Compound & Space group & Case & Method & Result \\
\hline
hexagonal NiBaO3 & P63mc, no. 186 & under uniaxial strain of -1.5% in the [11-20] direction & DFT-HSE06 & theoretical smallest valence-to-conduction band gap at the same k-point 3.185 eV \\
InAl3P3As & Pmm2 & - & BEEF-vdW & theoretical band gap E_g 1.61 eV \\